DFT results

rock-salt HfN [Fm-3m], Nb substituting for Hf, 1 in 27 by GGA-PBE (remark: doubtful) => substitutional energy 1.3 eV
rocksalt titanium nitride [Fm-3m], oxygen atom occupying a nitrogen lattice site (ON), site fraction 1/16 by r²SCAN => substitutional energy -1.6 eV
ZrSiC2 [R3m], indium atom occupying a silicon lattice site (InSi), site fraction 1/7 by revTPSS (remark: doubtful: it includes the strain energy of another functional's geometry) => substitutional energy 1.8 eV
SRO (SrRuO3) [Imma], fluorine atom occupying an oxygen lattice site (FO) (5-fold site), site fraction 1/18 by WC (remark: doubtful: it includes the strain energy of another functional's geometry) => substitutional energy -0.6 eV
Ga2CO [R3m], nitrogen atom occupying an oxygen lattice site (NO), site fraction 1/7 by r2SCAN+rVV10 => substitutional energy 1.9 eV
Ge3Si2C [P3m1], gallium atom occupying a silicon lattice site (GaSi) (next to 4 Ge), site fraction 1/8 by PET-OMat-S (machine-learned potential) => substitutional energy 0.3 eV
thorium hexaboride (ThB6) [Pm-3m], zirconium atom occupying a thorium lattice site (ZrTh), site fraction 1/4 by PET-OMat-S (machine-learned potential) => substitutional energy 2.3 eV
Ti4S2Se3Te3 [P3m1], antimony atom occupying a tellurium lattice site (SbTe) (site 3 of 3), site fraction 1/9 by PBE+D3(BJ) => substitutional energy 0.8 eV